At the PBEsol on r²SCAN geometries level, the model's 2 W atoms bonded to ten W, one Hf and one O in the electrode in a stack of amorphous HfO2 film between (110)-oriented tungsten electrodes (remark: atoms' shifts narrowly missed their lab check; one small model of the interface; the stack has a lower, rebuilt form) shows a mean W 4f XPS binding-energy shift (initial-state approximation, referenced to the mean line position inside the electrode) of 0.01 eV, a lower end of the range of initial-state W 4f XPS shifts relative to the mean line within the electrode of -0.20 eV and a highest tungsten 4f core-level binding-energy shift (initial state) from the average over the interior of the electrode of 0.22 eV.

According to PBEsol on r²SCAN geometries, the model's 4 W atoms bonded to nine W and one O in the electrode in a stack of amorphous Al2O3 between W(110) electrodes with 6.2 more O per nm² (remark: atoms' shifts narrowly missed their lab check; one small model of the interface; the stack has a lower, rebuilt form) has a mean W 4f XPS binding-energy shift (initial-state approximation, referenced to the mean line position inside the electrode) of -0.01 eV, a lower end of the range of initial-state W 4f XPS shifts relative to the mean line within the electrode of -0.13 eV and a highest tungsten 4f core-level binding-energy shift (initial state) from the average over the interior of the electrode of 0.14 eV.

At the PBEsol on r²SCAN geometries level, the model's 3 W atoms bonded to seven W and two O in the electrode in a stack of metal-insulator-metal stack (amorphous SiO2, W(110) electrodes, O excess of 1.8 atoms/nm²) (remark: atoms' shifts narrowly missed their lab check; one small model of the interface; the stack has a lower, rebuilt form) shows a mean W 4f XPS binding-energy shift (initial-state approximation, referenced to the mean line position inside the electrode) of 0.34 eV, a lower end of the range of initial-state W 4f XPS shifts relative to the mean line within the electrode of 0.23 eV and a highest tungsten 4f core-level binding-energy shift (initial state) from the average over the interior of the electrode of 0.49 eV.